Calculated properties

We ran r²SCAN with HSE06 band edges on a V_{Si} center in orthorhombic Zn2SnSiN4 (Pmn21) and found that its E_ZPL (hole capture, initial charge +1) is 1.34 eV, its structural relaxation energy after a defect of charge +1 captures a hole is 0.57 eV, its mean phonon energy of the q → q + 1 hole-capture transition with q = +1 is 63 meV, its lower-bound estimate of the Huang–Rhys parameter S for hole trapping in charge state +1 is 9.0, its classical NMP hole-capture barrier (initial charge state +1) is 0.26 eV and its luminescence band maximum for radiative capture of a hole by the defect with charge +1 is 0.77 eV.
We ran r²SCAN on the (001) surface plane of monoclinic yttrium molybdenum silicide (Y2Mo3Si4) (P21/c) (outermost layer a half-occupied layer of Mo, subsurface Y) and found that its mean tensile surface stress (τ11 + τ22)/2 is 2.2 N/m.
We ran r²SCAN+rVV10 on a (001)-oriented monoclinic Tl2CeP2S7 surface (P21/c) (outermost layer S, subsurface S and Tl) and found that its local magnetic moment of the topmost Ce atoms is 0.99 Bohr magnetons.
We ran r²SCAN on the (110) surface of LaCrAsO (P4/nmm) (ending in O (out of CrO) over LaAs) and found that its vacuum work function is 6.26 eV.
When a (101)-oriented tetragonal Ba-Pt-Sn compound BaPtSn3 surface (I4mm) (outermost layer Ba, subsurface Sn and Sn) is calculated with r²SCAN, the vacuum work function is 2.10 eV.
We ran r²SCAN on a (11-20)-oriented hexagonal Gd3CuSiS7 surface (P63) (outermost layer Gd (out of GdS), subsurface Gd, S (out of GdS) and S) and found that its E_surf is 0.97 J/m².
When a nearest-neighbor Si_{In}–V_{P} pair in cubic indium(III) phosphide (F-43m) is calculated with HSE (remark: shallow levels aren't counted), the q_max (most positive stable charge) is 3 e and the lowest stable charge state is 0 e.
We ran HSE on Sb vacancy in Sb4(P2Se6)3 (P21/c) (site 4e at 0.39 0.21 0.64) and found that its charge-state transition level (1-/3-) referenced to the VBM is 0.95 eV and its charge-state transition level (1-/3-) under the CBM is 1.11 eV.